Computed values

With r2SCAN + SOC, we obtain for MgZrN2 (Pnma) a 900 K thermoelectric power (TEP) without doping of 136 μV/K.
Calculations on Cs2CeI4Br2 (C2/m) with r2SCAN+rVV10 yield an E_above_hull of 7 meV/atom, a cohesive energy per atom of 3.35 eV per atom, a crystal density of 4.61 g/cm^3 and a formation energy with SOC of -1.712 eV per atom.
Calculations on electron transport in Ag2BeGeSe4 (I-4) with HSE06 + SOC yield a maximum S²σ/τ at 300 K for abs(S) ≥ 100 μV/K of 1.6 ×10¹⁰ W/(m K² s) and a maximum S²σ/τ at 600 K for abs(S) ≥ 100 μV/K of 11 ×10¹⁰ W/(m K² s).
Calculations on HoCuGe (P63mc) with r2SCAN yield a Drude plasma frequency in the a direction of 2.4 eV and a c-axis plasma frequency of 1.3 eV.